DFT results

vacuum-separated HfO₂ (010) slab containing 6 cation layers and constructed from the monoclinic structure (space group P21/c), surface loading of 1 H₂O for every 26 Å² of each face | HSE06 on r2SCAN+rVV10 geometries (remark: not checked against measurements; sensitive to the arrangement of H) | magnitude of the difference between its faces' vacuum levels: 0.31 eV | change in ionisation energy from the bare film (from the bulk band edge, mean of both faces): -1.32 eV
vacuum-separated Hf₀.₅Zr₀.₅O₂ (100) slab containing 6 cation layers and constructed from the monoclinic structure (space group P21/c), 2 HF adsorbed on each side of the slab per 27 Å² cell, alternating Hf and Zr cation planes | r2SCAN on r2SCAN+rVV10 geometries (remark: not checked against measurements; sensitive to the arrangement of H) | magnitude of the difference between its faces' vacuum levels: 0.00 eV
free-standing (010) slab of polar orthorhombic (Pca21) ZrO₂ with 6 cation layers, polar axis along c, 1 O replaced by NH on each surface per 27 Å² cell | LDA on r2SCAN+rVV10 geometries (remark: not checked against measurements; sensitive to the arrangement of H) | magnitude of the difference between its faces' vacuum levels: 0.00 eV
freestanding (101)-oriented rutile TiO₂ (P42/mnm) film 6 cation layers thick, 2 by 1 cell, each surface having taken up 5 H₂O for every 50 Å² | r2SCAN+rVV10 (remark: not checked against measurements; some molecules are loosely bound and turn easily; sensitive to the arrangement of H) | magnitude of the difference between its faces' vacuum levels: 0.27 eV | change in ionisation energy from the bare film (from the bulk band edge, mean of both faces): -0.89 eV